DFT results

DFT-PBE gives the neutral C self-interstitial in Nb$_2$CN (space group Imm2) (supercell size: 32 atoms) a density of states within about 0.4 eV of the Fermi energy of 0.347 states/eV per atom.
DFT-PBEsol predicts that LiMoC2 (space group R-3m) has a density of states within about 0.4 eV of the Fermi energy of 0.370 states/eV per atom.